Within transition-state theory on optB88-vdW//r2SCAN+rVV10, the reaction Ta(NMe2)5 → C10H29N5Ta* + H* (by C-H scission; Ta(NMe2)5 = pentakis(dimethylamido)tantalum) at a full inhibitor layer of butanethiol (bound by BuSH → C4H9S* + ½ H2; 5.7 per nm²) on Ru(0001) (clean surface) (in-plane cell area 1.57 nm², pressure of the gas 10 Pa) (remark: not checked against measurements; a surface atom is drawn up, over an unknown barrier; from a constrained structure, not a true saddle; the final products' energy is unknown; with estimated vibrations) is found to have a log10 of the net rate per site in s⁻¹, ignoring competing reactions (150 °C) of -69.5, a log10 of the net rate per site in s⁻¹, ignoring competing reactions (250 °C) of -57.4 and a log10 of the net rate per site in s⁻¹, ignoring competing reactions (350 °C) of -49.2.
Within transition-state theory on optB88-vdW//r2SCAN+rVV10, the reaction Ru(tmm)(CO)3 → Ru(tmm)(CO)2* + CO* (Ru(tmm)(CO)3 = tricarbonyl(trimethylenemethane)ruthenium) at a full inhibitor layer of pivalic acid (bound by tBuCOOH → C5H9O2* + ½ H2; 3.4 per nm²) on Cu(111) (clean surface) (in-plane cell area 1.48 nm², pressure of the gas 10 Pa) (remark: not checked against measurements; an unconfirmed saddle; the inhibitors move aside, over an unknown barrier; the product can fall back, so it assumes a further step that takes 1 s; with estimated vibrations) is found to have a log10 of the net rate per site in s⁻¹, ignoring competing reactions (150 °C) of -27.8, a log10 of the net rate per site in s⁻¹, ignoring competing reactions (250 °C) of -24.4 and a log10 of the net rate per site in s⁻¹, ignoring competing reactions (350 °C) of -22.6.
Within transition-state theory on rev-vdW-DF2//r2SCAN+rVV10, the reaction [CH3O]* + HfCl4 → Cl* + [CH3O]HfCl3 at a full inhibitor layer of trimethoxy(propyl)silane (bound by Si(nPr)(OMe)3 → SiC5H13O2* + CH3O*; 1.7 per nm²) on bare TiN(100) (1.78 nm² cell, gas at 10 Pa) (remark: not checked against measurements; from a constrained structure, not a true saddle; in the adsorbed product the ligand only bridges to the surface; its electronic state is in doubt; the top may be a constrained point on the way into the layer; with estimated vibrations) is found to have a log10 of the net rate per site in s⁻¹, ignoring competing reactions (150 °C) of 0.7, a log10 of the net rate per site in s⁻¹, ignoring competing reactions (250 °C) of 0.3 and a log10 of the net rate per site in s⁻¹, ignoring competing reactions (350 °C) of 0.1.
The reaction Hf(NMe2)4 → HfC6H18N3* + C2H6N(H)* (in which the surface's O-H bond parts, with what it took from the surface in brackets; Hf(NMe2)4 = tetrakis(dimethylamido)hafnium) on monoclinic HfO<sub>2</sub>(-111) hydroxylated to 2.3 OH/nm² at terminal sites and 2.3 OH/nm² at bridging sites (in-plane cell area 1.31 nm², pressure of the gas 10 Pa) was studied in transition-state theory on HSE06-D3(BJ)//r2SCAN+rVV10 (remark: r2SCAN+rVV10 missed its lab check on sticking probabilities; with estimated vibrations), where its log10 of the net rate per site in s⁻¹, ignoring competing reactions (150 °C) equals -0.1, its log10 of the net rate per site in s⁻¹, ignoring competing reactions (250 °C) equals 2.4, its log10 of the net rate per site in s⁻¹, ignoring competing reactions (350 °C) equals 3.7 and its log10 of the net rate per site in s⁻¹, ignoring competing reactions (450 °C) equals 3.9.
Within transition-state theory on HSE06-D3(BJ)//r2SCAN+rVV10, the reaction Si2H6 → SiH2(SiH3)* + H* (opening one of the surface's Si-Si bonds) on hydrogen-terminated silicon (110) surface with one H atom on each topmost Si (in-plane cell area 1.25 nm², pressure of the gas 10 Pa) (remark: r2SCAN+rVV10 missed its lab check on sticking probabilities; the product can fall back, so it assumes a further step that takes 1 s; with estimated vibrations) is found to have a log10 of the net rate per site in s⁻¹, ignoring competing reactions (150 °C) of -24.7, a log10 of the net rate per site in s⁻¹, ignoring competing reactions (250 °C) of -19.8, a log10 of the net rate per site in s⁻¹, ignoring competing reactions (350 °C) of -17.1 and a log10 of the net rate per site in s⁻¹, ignoring competing reactions (450 °C) of -16.3.
The reaction HfCp(NMe2)3 → Hf(C5H5)(NMe2)2* + NMe2* (HfCp(NMe2)3 = (cyclopentadienyl)tris(dimethylamido)hafnium) at a full inhibitor layer of butanal (bound by butanal → C4H7O* + ½ H2; 4.0 per nm²) on W(110) (clean surface) (in-plane cell area 1.48 nm², pressure of the gas 10 Pa) was studied in transition-state theory on r2SCAN+rVV10 (remark: not checked against measurements; from a constrained structure, not a true saddle; the final products' energy is unknown; the inhibitors move aside, over an unknown barrier; with estimated vibrations), where its log10 of the net rate per site in s⁻¹, ignoring competing reactions (150 °C) equals -43.0, its log10 of the net rate per site in s⁻¹, ignoring competing reactions (250 °C) equals -36.2 and its log10 of the net rate per site in s⁻¹, ignoring competing reactions (350 °C) equals -31.5.
Within transition-state theory on r2SCAN+rVV10, the reaction MoOF4 → MoOF3* + F* at a full inhibitor layer of aniline (bound by aniline + OH* → C6H6N* + H2O; 4.5 per nm²) on amorphous Al2O3 with 7.2 OH per nm² (1.11 nm² cell, gas at 10 Pa) (remark: not checked against measurements; from a constrained structure, not a true saddle; in the adsorbed product the ligand only bridges to the surface; one patch of a glass that a learned potential made; the product can fall back, so it assumes a further step that takes 1 s; the slab has a lower form; the top may be a constrained point on the way into the layer; with estimated vibrations) is found to have a log10 of the net rate per site in s⁻¹, ignoring competing reactions (250 °C) of -11.3, a log10 of the net rate per site in s⁻¹, ignoring competing reactions (400 °C) of -12.0 and a log10 of the net rate per site in s⁻¹, ignoring competing reactions (550 °C) of -12.3.
Within transition-state theory on rev-vdW-DF2//r2SCAN+rVV10, the reaction N-H* + PH3 → N-PH2* + H2 on amorphous Si<sub>3</sub>N<sub>4</sub> with 4.3 NH<sub>2</sub> and 4.3 NH per 100 Å² of surface (in-plane cell area 1.16 nm², pressure of the gas 10 Pa) (remark: this method missed its lab check on sticking probabilities; its edge-sharing tetrahedra may be unusually reactive; one patch of a glass that a learned potential made; the slab has a lower form) is found to have a log10 of the net rate per site in s⁻¹, ignoring competing reactions (150 °C) of -22.9, a log10 of the net rate per site in s⁻¹, ignoring competing reactions (250 °C) of -18.5, a log10 of the net rate per site in s⁻¹, ignoring competing reactions (350 °C) of -15.4 and a log10 of the net rate per site in s⁻¹, ignoring competing reactions (450 °C) of -13.2.
Within transition-state theory on rev-vdW-DF2//r2SCAN+rVV10, the reaction MoCl5 → MoCl4* + Cl* at a full inhibitor layer of bis(dimethylamino)dimethylsilane (bound by SiMe2(NMe2)2 → SiC6H17N2* + ½ H2; 0.7 per nm²) on bare Co(0001) (1.47 nm² cell, gas at 10 Pa) (remark: not checked against measurements; its electronic state is in doubt; other bonds change too; with estimated vibrations) is found to have a log10 of the net rate per site in s⁻¹, ignoring competing reactions (250 °C) of 4.1, a log10 of the net rate per site in s⁻¹, ignoring competing reactions (400 °C) of 4.1 and a log10 of the net rate per site in s⁻¹, ignoring competing reactions (550 °C) of 4.0.
Within transition-state theory on rev-vdW-DF2//r2SCAN+rVV10, the reaction benzotriazole → C6H4N3* + H* (by N-H scission, opening one of the surface's Si-O bonds) on methylated amorphous SiO2 (a model of SiOCH), with 2.8 Si-CH3 and 1.4 OH per nm² (1.45 nm² cell, gas at 10 Pa) (remark: this method missed its lab check on sticking probabilities; one patch of a glass that a learned potential made; the product can fall back, so it assumes a further step that takes 1 s; the slab may have a lower form; with estimated vibrations) is found to have a log10 of the net rate per site in s⁻¹, ignoring competing reactions (150 °C) of -26.2, a log10 of the net rate per site in s⁻¹, ignoring competing reactions (250 °C) of -24.0, a log10 of the net rate per site in s⁻¹, ignoring competing reactions (350 °C) of -22.6 and a log10 of the net rate per site in s⁻¹, ignoring competing reactions (450 °C) of -21.5.
Within transition-state theory on r2SCAN+rVV10, the reaction Hf(NO3)4 → Hf(NO3)3* + NO3* (with one of the surface's OH pulled off it and onto the Hf) on amorphous Ta<sub>2</sub>O<sub>5</sub> surface bearing 4.7 OH groups per nm² (in-plane cell area 1.27 nm², pressure of the gas 10 Pa) (remark: this method missed its lab check on sticking probabilities; one patch of a glass that a learned potential made; the product can fall back, so it assumes a further step that takes 1 s; the slab has a lower form; with estimated vibrations) is found to have a log10 of the net rate per site in s⁻¹, ignoring competing reactions (150 °C) of -6.2, a log10 of the net rate per site in s⁻¹, ignoring competing reactions (250 °C) of -5.0, a log10 of the net rate per site in s⁻¹, ignoring competing reactions (350 °C) of -4.1 and a log10 of the net rate per site in s⁻¹, ignoring competing reactions (450 °C) of -3.8.
The reaction C5H13O2Si* + H2O → C5H14O3Si + H* at a full inhibitor layer of trimethoxy(propyl)silane (bound by Si(nPr)(OMe)3 + H* → SiC5H13O2* + CH4O; 2.0 per nm²) on amorphous TiO2 with 4.1 OH per nm² (1.46 nm² cell, gas at 10 Pa) was studied in transition-state theory on ωB97M-V//r2SCAN+rVV10 (remark: r2SCAN+rVV10 missed its lab check on layers' densities and losses; one patch of a glass that a learned potential made; the loss may only thin the layer; the reference surface relaxed to a lower form), where its log10 of the net rate per site in s⁻¹, ignoring competing reactions (150 °C) equals -12.3, its log10 of the net rate per site in s⁻¹, ignoring competing reactions (250 °C) equals -10.0, its log10 of the net rate per site in s⁻¹, ignoring competing reactions (350 °C) equals -8.5 and its log10 of the net rate per site in s⁻¹, ignoring competing reactions (450 °C) equals -7.3.
The reaction C4H10O3P* + H2 → BuPO3H2 + H* at a full inhibitor layer of butylphosphonic acid (bound by BuPO3H2 + OH* → PC4H10O3* + H2O; 4.5 per nm²) on hydroxylated monoclinic ZrO2(-111), with 4.5 bridging OH per nm² (1.33 nm² cell, gas at 10 Pa) was studied in transition-state theory on ωB97M-V//r2SCAN+rVV10 (remark: r2SCAN+rVV10 missed its lab check on layers' densities and losses; an unconfirmed saddle; other bonds change too; the reference surface relaxed to a lower form; the saddle may be that of another motion; with estimated vibrations), where its log10 of the net rate per site in s⁻¹, ignoring competing reactions (150 °C) equals -33.3, its log10 of the net rate per site in s⁻¹, ignoring competing reactions (250 °C) equals -26.3, its log10 of the net rate per site in s⁻¹, ignoring competing reactions (350 °C) equals -21.6 and its log10 of the net rate per site in s⁻¹, ignoring competing reactions (450 °C) equals -18.2.
Within transition-state theory on HSE06-D3(BJ)//r2SCAN+rVV10, the reaction Mo(CO)5* + H2 → Mo(CO)5(H2) (which leaves the surface) on amorphous WO3 with 4.1 OH per nm² (a model of tungsten's native oxide), carrying the product of Mo(CO)6 → Mo(CO)5* + CO (in-plane cell area 1.46 nm², pressure of the gas 10 Pa) (remark: not checked against measurements; one patch of a glass that a learned potential made; the precursor's own reaction is doubtful) is found to have a log10 of the net rate per site in s⁻¹, ignoring competing reactions (150 °C) of -1.7, a log10 of the net rate per site in s⁻¹, ignoring competing reactions (250 °C) of -0.7, a log10 of the net rate per site in s⁻¹, ignoring competing reactions (350 °C) of 0.1 and a log10 of the net rate per site in s⁻¹, ignoring competing reactions (450 °C) of 0.6.
The reaction [C4H9S]* + MoOF4 → F* + [C4H9S]MoOF3* at a full inhibitor layer of butanethiol (bound by BuSH → C4H9S* + ½ H2; 5.9 per nm²), less one molecule per cell, on bare Mo(110) (1.54 nm² cell, gas at 10 Pa) was studied in transition-state theory on optB88-vdW//r2SCAN+rVV10 (remark: not checked against measurements; a structure isn't fully relaxed; from a constrained structure, not a true saddle; its electronic state is in doubt; the adsorbed precursor is ionized, so this holds only at about one per cell; the top may be a constrained point on the way into the layer; with estimated vibrations), where its log10 of the net rate per site in s⁻¹, ignoring competing reactions (250 °C) equals 4.2, its log10 of the net rate per site in s⁻¹, ignoring competing reactions (400 °C) equals 4.2 and its log10 of the net rate per site in s⁻¹, ignoring competing reactions (550 °C) equals 4.0.